DFT results

Formula & Space group & Theory & Shear modulus (Hill average) [GPa] & Young's modulus (Hill average) [GPa] & Elastic constant C11 [GPa] & Elastic constant C12 [GPa] & Elastic constant C13 [GPa] & Elastic constant C33 [GPa] \\
\hline
CdHfAs2O8 & I-4m2 & MACE-MPA-0 (machine-learned potential) & 49.22 & 131.6 & 204.4 & 52.02 & 109.1 & 336.6 \\